DFT results

crystal; case; functional; remark; vertical CTL (+2 → +3) referenced to the VBM of a-InGaZnO4 [eV]; ionic relaxation energy in charge state +3 after a vertical transition from charge state +2 [eV]; 1D configuration coordinate offset ΔQ, charge states +3/+2 [amu^½ Å]
interstitial In near the interface of amorphous SiO2 on amorphous InGaZnO4 (model 2); 3.7 Å into the amorphous SiO2 from interface 2, bonded to 4 O at charge +3, bonded to 1 O at charge +1; DFT-HSE06; "one site in one model; one charge is only metastable; includes a wider rearrangement of the stack; not converged with the cell's size; an unsure charge correction; this method missed its lab check; includes rebonding"; 0.22; 2.98; 21.2